Simulation summary

At the DFT (r2SCAN) level, LaMgPd2Ga2 (space group P-3m1) shows a plasma frequency of 4.65 eV, a rms Fermi velocity of 5.99 ×10⁵ m/s, a resistivity times mean free path of 14.6 ×10⁻¹⁶ Ω m², a lowest plasma frequency of 3.74 eV, a highest plasma frequency of 5.05 eV and a resistivity times mean free path along best axis of 13.2 ×10⁻¹⁶ Ω m². According to r2SCAN+rVV10, monoclinic Cr$_{2}$TaTe$_{6}$ (space group C2/m, no. 12) has a plasma frequency of 2.13 eV, a rms Fermi velocity of 4.01 ×10⁵ m/s, a resistivity times mean free path of 45.9 ×10⁻¹⁶ Ω m², a lowest plasma frequency of 1.53 eV, a highest plasma frequency of 2.75 eV and a resistivity times mean free path along best axis of 28.8 ×10⁻¹⁶ Ω m². At the DFT (r2SCAN) level, Mg6RhZn (space group I4/mmm) shows a plasma frequency of 5.98 eV, a rms Fermi velocity of 9.31 ×10⁵ m/s, a resistivity times mean free path of 13.4 ×10⁻¹⁶ Ω m², a lowest plasma frequency of 4.59 eV, a highest plasma frequency of 6.57 eV and a resistivity times mean free path along best axis of 11.4 ×10⁻¹⁶ Ω m². According to r2SCAN+U+rVV10, monoclinic FeAmI$_{6}$ (space group C2/m, no. 12) has a plasma frequency of 0.90 eV, a rms Fermi velocity of 1.59 ×10⁵ m/s, a resistivity times mean free path of 108 ×10⁻¹⁶ Ω m², a lowest plasma frequency of 0.65 eV, a highest plasma frequency of 1.10 eV and a resistivity times mean free path along best axis of 83.2 ×10⁻¹⁶ Ω m². At the DFT (r2SCAN) level, hexagonal Zr$_{5}$ZnSn$_{3}$ (space group P6$_{3}$/mcm, no. 193) shows a plasma frequency of 2.68 eV, a rms Fermi velocity of 3.07 ×10⁵ m/s, a resistivity times mean free path of 22.6 ×10⁻¹⁶ Ω m², a lowest plasma frequency of 1.86 eV, a highest plasma frequency of 3.82 eV and a resistivity times mean free path along best axis of 11.8 ×10⁻¹⁶ Ω m². At the DFT (r2SCAN) level, tetragonal Mg$_{4}$Zn$_{3}$Sn (space group P4/mmm, no. 123) shows a plasma frequency of 8.39 eV, a rms Fermi velocity of 12.4 ×10⁵ m/s, a resistivity times mean free path of 9.13 ×10⁻¹⁶ Ω m², a lowest plasma frequency of 8.03 eV, a highest plasma frequency of 9.05 eV and a resistivity times mean free path along best axis of 7.81 ×10⁻¹⁶ Ω m². According to DFT (r2SCAN), tetragonal Sc$_{5}$Co$_{4}$Si$_{10}$ (space group P4/mbm, no. 127) has a plasma frequency of 2.98 eV, a rms Fermi velocity of 3.43 ×10⁵ m/s, a resistivity times mean free path of 20.5 ×10⁻¹⁶ Ω m², a lowest plasma frequency of 1.85 eV, a highest plasma frequency of 4.44 eV and a resistivity times mean free path along best axis of 9.79 ×10⁻¹⁶ Ω m². According to DFT (r2SCAN), orthorhombic TaPtGe (space group Pnma, no. 62) has a plasma frequency of 2.91 eV, a rms Fermi velocity of 3.32 ×10⁵ m/s, a resistivity times mean free path of 20.5 ×10⁻¹⁶ Ω m², a lowest plasma frequency of 2.50 eV, a highest plasma frequency of 3.23 eV and a resistivity times mean free path along best axis of 16.8 ×10⁻¹⁶ Ω m².